Computed values

r2SCAN gives a vacancy of Ti in rutile TiO2 (P42/mnm) (charge -4) an average Bader charge of 6 O atoms 2.1 Å from the defect center of -1.02 e, an average Bader charge of 2 Ti atoms 2.8 Å from the defect center of 2.30 e and an average Bader charge of 8 Ti atoms 3.5 Å from the defect center of 2.29 e. r2SCAN on r2SCAN+rVV10 geometries gives a surface O atom (bonded to Si, and to Hf of the adsorbate; 0.8 Å below the adsorbate-free surface's top heavy atom) beside reacted HfCl4 (split into Cl3Hf (on O) and Cl (on Si)) on dried amorphous SiO2, with strained, exposed Si and 1.4 free OH per nm² (coverage 0.69 per nm²) (remark: one small patch, and a learned potential made the glass; the surface is metastable, as it has a lower form; other products may be lower) a net Bader charge of the oxygen atom in the ground state of -1.40 e and a Bader charge on O in the core-hole state, including the charge of the hole of -0.81 e. r2SCAN on r2SCAN+rVV10 geometries predicts that an O atom (bonded to Si and Ti of the surface; one of 2 alike) of reacted O3 (split into 3 × O (on Si and Ti)) on clean C54-TiSi$_2$(001) (surface coverage 0.64 nm⁻²) (remark: the thin slab distorts; the surface is metastable, as it has a lower form; other products may be lower) has a net Bader charge of the oxygen atom in the ground state of -1.44 e, a Bader charge on O in the core-hole state, including the charge of the hole of -0.88 e, a Bader electrons gained by the adsorbate upon core-hole creation (overestimates the charge transfer) of 0.48 and a range (max − min) of O 1s shifts over like atoms in the initial-state approximation of 0.07 eV. r2SCAN gives Mg on Zn's site next to Si on Ga's site in InGaZnO4 (P2/m) (Ga and Zn ordered in rows, charge +1, atom: O with 1 Si at 1.63 Å, 1 Mg at 2.01 Å and 1 Zn at 2.05 Å, 1.6 Å from the defect) a net Bader charge on O in the ground state of -1.57 e and a defect-induced change in the Bader charge on oxygen of -0.27 e.